## Ge (Fd-3m) with Mg on 3.12% of the Ge sites (1.4×10²¹ cm⁻³), periodic array of neutral dopants, at the undoped r2SCAN lattice, no spin-orbit coupling, conduction band edge taken at L
TASK on r2SCAN geometries results
remark: not checked against measurements
conduction band energy at the Γ point with respect to the CBM in the pristine host: -0.077 eV
change with doping in the energy of the zone-centre valley relative to the conduction band edge: 0.057 eV
height of the valley at 0.81 of the Γ-to-X distance above the bottom of the conduction band in the pure host: 0.439 eV
Δ(E_valley − Ec), doped minus undoped, for the CB valley at 0.81 of Γ→X: -0.022 eV